First-principles data

With transition-state theory on r2SCAN+rVV10, we obtain for MoOCl4 adsorbed on amorphous SiO2 with 4.1 Si-CH3 groups/nm² (lateral cell area: 1.45 nm²) (remark: not checked against measurements; one patch of a glass that a learned potential made; the slab may have a lower form) an Arrhenius activation energy of molecular desorption at 250 °C of 0.48 eV, a base-10 logarithm of the Arrhenius A factor for non-dissociative desorption in s⁻¹ at 250 °C of 16.8, a log10 of the rate constant for non-dissociative desorption in s⁻¹ at 150 °C of 11.1, a log10 of the rate constant for non-dissociative desorption in s⁻¹ at 250 °C of 12.3 and a log10 of the rate constant for non-dissociative desorption in s⁻¹ at 350 °C of 13.0. Calculations on MoCl5 adsorbed on a full inhibitor layer of CF3COOH (bound by CF3COOH → C2OF3* + O* + ½ H2; 3.4 per nm²), less one molecule per cell, on clean (110) facet of W (lateral cell area: 1.48 nm²) with transition-state theory on optB88-vdW//r2SCAN+rVV10 (remark: not checked against measurements; with estimated vibrations) yield an Arrhenius activation energy of molecular desorption at 400 °C of 2.12 eV, a log10 of the rate constant for non-dissociative desorption in s⁻¹ at 250 °C of -1.8, a log10 of the rate constant for non-dissociative desorption in s⁻¹ at 400 °C of 2.8 and a log10 of the rate constant for non-dissociative desorption in s⁻¹ at 550 °C of 5.7. With transition-state theory on optB88-vdW//r2SCAN+rVV10, we obtain for bis(ethylcyclopentadienyl)ruthenium adsorbed on a full inhibitor layer of dichlorodimethylsilane (bound by SiMe2Cl2 + H* → SiC2H6Cl* + HCl; 2.6 per nm²), less one molecule per cell, on a-Si3N4 surface bearing 4.3 NH2 groups and 4.3 NH groups per nm² (lateral cell area: 1.16 nm²) (remark: not checked against measurements; one patch of a glass that a learned potential made; the slab has a lower form; with estimated vibrations) an Arrhenius activation energy of molecular desorption at 250 °C of 1.03 eV, a log10 of the rate constant for non-dissociative desorption in s⁻¹ at 150 °C of 6.0, a log10 of the rate constant for non-dissociative desorption in s⁻¹ at 250 °C of 8.3 and a log10 of the rate constant for non-dissociative desorption in s⁻¹ at 350 °C of 9.9. With transition-state theory on HSE06-D3(BJ)//r2SCAN+rVV10, we obtain for Mo(CO)6 adsorbed on a full inhibitor layer of ethanol (bound by EtOH + OH* → C2H5O* + H2O; 5.4 per nm²) on amorphous Al2O3 with 7.2 OH/nm² (lateral cell area: 1.11 nm²) (remark: not checked against measurements; one patch of a glass that a learned potential made; the slab has a lower form; with estimated vibrations) an Arrhenius activation energy of molecular desorption at 250 °C of 0.49 eV, a log10 of the rate constant for non-dissociative desorption in s⁻¹ at 150 °C of 10.6, a log10 of the rate constant for non-dissociative desorption in s⁻¹ at 250 °C of 11.7 and a log10 of the rate constant for non-dissociative desorption in s⁻¹ at 350 °C of 12.5. Calculations on bis(ethylbenzene)molybdenum adsorbed on a full inhibitor layer of 3-hexyne (bound by hexyne → C6H9* + ½ H2; 3.3 per nm²), less one molecule per cell, on clean (110) facet of Mo (lateral cell area: 1.54 nm²) with transition-state theory on rev-vdW-DF2//r2SCAN+rVV10 (remark: not checked against measurements; a structure isn't fully relaxed; with estimated vibrations) yield an Arrhenius activation energy of molecular desorption at 250 °C of 0.64 eV, a log10 of the rate constant for non-dissociative desorption in s⁻¹ at 150 °C of 10.8 and a log10 of the rate constant for non-dissociative desorption in s⁻¹ at 250 °C of 12.3. Calculations on HfCl4 adsorbed on a full inhibitor layer of ethanethiol (bound by EtSH + OH* → C2H5S* + H2O; 3.3 per nm²), less one molecule per cell, on amorphous HfO2 with 6.7 OH/nm² (lateral cell area: 1.19 nm²) with transition-state theory on r2SCAN+rVV10 (remark: not checked against measurements; one patch of a glass that a learned potential made; with estimated vibrations) yield an Arrhenius activation energy of molecular desorption at 250 °C of 2.06 eV, a base-10 logarithm of the Arrhenius A factor for non-dissociative desorption in s⁻¹ at 250 °C of 18.2, a log10 of the rate constant for non-dissociative desorption in s⁻¹ at 150 °C of -6.4, a log10 of the rate constant for non-dissociative desorption in s⁻¹ at 250 °C of -1.7 and a log10 of the rate constant for non-dissociative desorption in s⁻¹ at 350 °C of 1.5. With transition-state theory on rev-vdW-DF2//r2SCAN+rVV10, we obtain for RuO4 adsorbed on a full inhibitor layer of benzotriazole (bound by benzotriazole → C6H5N3*; 1.9 per nm²), less one molecule per cell, on clean (0001) facet of Ru (lateral cell area: 1.57 nm²) (remark: not checked against measurements; its electronic state is in doubt; with estimated vibrations) an Arrhenius activation energy of molecular desorption at 250 °C of 3.88 eV, a log10 of the rate constant for non-dissociative desorption in s⁻¹ at 150 °C of -28.5, a log10 of the rate constant for non-dissociative desorption in s⁻¹ at 250 °C of -19.6 and a log10 of the rate constant for non-dissociative desorption in s⁻¹ at 350 °C of -13.6. Calculations on (1-ethyl-1,4-cyclohexadiene)(ethylbenzene)ruthenium adsorbed on bare TiN(100) (1.16 nm² cell) with transition-state theory on rev-vdW-DF2//r2SCAN+rVV10 (remark: not checked against measurements; a lower, reacted state exists; crowded by its periodic images) yield an Arrhenius activation energy of molecular desorption at 250 °C of 0.94 eV, a log10 of the rate constant for non-dissociative desorption in s⁻¹ at 150 °C of 7.0, a log10 of the rate constant for non-dissociative desorption in s⁻¹ at 250 °C of 9.2, a log10 of the rate constant for non-dissociative desorption in s⁻¹ at 350 °C of 10.6 and a log10 of the rate constant for non-dissociative desorption in s⁻¹ at 450 °C of 11.6. With transition-state theory on r2SCAN+rVV10, we obtain for NH3 adsorbed on a full inhibitor layer of acetylacetone (enol) (bound by Hacac → C5H7O2* + ½ H2; 2.7 per nm²) on clean (111) facet of Cu (lateral cell area: 1.48 nm²) (remark: this method missed its lab check on layers' densities and losses; includes a rearrangement of the surface) an Arrhenius activation energy of molecular desorption at 250 °C of 0.55 eV, a base-10 logarithm of the Arrhenius A factor for non-dissociative desorption in s⁻¹ at 250 °C of 16.7, a log10 of the rate constant for non-dissociative desorption in s⁻¹ at 150 °C of 10.0, a log10 of the rate constant for non-dissociative desorption in s⁻¹ at 250 °C of 11.3, a log10 of the rate constant for non-dissociative desorption in s⁻¹ at 350 °C of 12.2 and a log10 of the rate constant for non-dissociative desorption in s⁻¹ at 450 °C of 12.8. Calculations on MoO2Br2 adsorbed on amorphous Ta2O5 with 4.7 OH per nm² (1.27 nm² cell) with transition-state theory on optB88-vdW//r2SCAN+rVV10 (remark: not checked against measurements; includes a surface proton's move; one patch of a glass that a learned potential made; the slab has a lower form) yield an Arrhenius activation energy of molecular desorption at 250 °C of 1.38 eV, a log10 of the rate constant for non-dissociative desorption in s⁻¹ at 150 °C of 2.1, a log10 of the rate constant for non-dissociative desorption in s⁻¹ at 250 °C of 5.3, a log10 of the rate constant for non-dissociative desorption in s⁻¹ at 350 °C of 7.4 and a log10 of the rate constant for non-dissociative desorption in s⁻¹ at 450 °C of 8.9. Calculations on tetrakis(dimethylamido)hafnium adsorbed on a full inhibitor layer of butanethiol (bound by BuSH + OH* → C4H9S* + H2O; 3.0 per nm²) on hydroxylated (-111) surface of monoclinic ZrO2, with 4.5 bridging OH groups per nm² (lateral cell area: 1.33 nm²) with transition-state theory on optB88-vdW//r2SCAN+rVV10 (remark: not checked against measurements; with estimated vibrations) yield an Arrhenius activation energy of molecular desorption at 250 °C of 1.17 eV, a log10 of the rate constant for non-dissociative desorption in s⁻¹ at 150 °C of 5.2, a log10 of the rate constant for non-dissociative desorption in s⁻¹ at 250 °C of 7.8 and a log10 of the rate constant for non-dissociative desorption in s⁻¹ at 350 °C of 9.6. With transition-state theory on r2SCAN+rVV10, we obtain for MoCl5 adsorbed on a full inhibitor layer of (dimethylamino)trimethylsilane (bound by SiMe3(NMe2) + H* → SiC3H9* + C2H7N; 2.8 per nm²), less one molecule per cell, on Cu2O(100) with 5.6×10¹⁴ cm⁻² bridging OH (copper native oxide model) (lateral cell area: 1.43 nm²) (remark: not checked against measurements; with estimated vibrations) an Arrhenius activation energy of molecular desorption at 400 °C of 2.43 eV, a base-10 logarithm of the Arrhenius A factor for non-dissociative desorption in s⁻¹ at 400 °C of 16.6, a log10 of the rate constant for non-dissociative desorption in s⁻¹ at 250 °C of -6.8, a log10 of the rate constant for non-dissociative desorption in s⁻¹ at 400 °C of -1.6 and a log10 of the rate constant for non-dissociative desorption in s⁻¹ at 550 °C of 1.7.